Computed values

At the DFT-r2SCAN level, tetragonal Pb4S2SeTe (P4mm) shows a volume of 29.9 Å³/atom. At the DFT-PBEsol level, monoclinic Sc2AgGa2 (C2/m) shows a heat of formation of -0.53 eV atom⁻¹. At the DFT-HSE06 level, a neutral Ge vacancy (site 1 of 7) in SnGe13 (Imm2) (28-atom cell) shows a mean density of states in a window of roughly ±0.4 eV centred on EF of 0.117 states/eV per atom. At the DFT-r2SCAN level, a 2D sheet of tetragonal MgSn3O4 (I4mm) (1 layer) shows a calculated direct gap Eg,dir of 1.319 eV. According to r²SCAN+D3(BJ), a 2D sheet of orthorhombic ScTeI (Pmmn) (2 layers) has a calculated direct gap Eg,dir of 1.063 eV. According to DFT-r2SCAN, tetragonal MgCdIr2Rh2Al2 (P-4m2) has a volume of 14.4 Å³/atom. At the DFT (LDA) level, a neutral Al vacancy in Ga2AlN2P (Imm2) (30-atom cell) shows a calculated E_gap (HOMO-LUMO) of 0.354 eV. At the rev-vdW-DF2 level, monoclinic NbTeS (P2/m) shows a volume of 22.7 Å³/atom.